Q: What does DFT (r2SCAN) give for interstitial Ar in monoclinic HfO2 (space group P21/c)?
A: The Bader charge of the Ar atom in charge state +2 is -0.04 e, the Bader charge of the Ar atom in charge state 0 is -0.06 e and the Bader charge of the Ar atom in charge state -1 is -0.11 e.

Task: estimate the DFT (r2SCAN) result for interstitial Ar in zinc-blende AlAs (space group F-43m).
Answer: Bader charge of the Ar atom in charge state 0 -0.25 e